Simulation summary

## near-interfacial V_O defect containing 2 added H atoms, m-HfO₂(001) on a-SiO₂, defect depth 2.5 Å from interface 1, host m-HfO₂
TASK results
remark: one site in one model; the passivant doesn't stay bonded at the defect; its depth differs with its charge; the same calculation in HSE06 missed its lab check
(+4/+2) charge transition level above the VBM of monoclinic HfO₂: 1.57 eV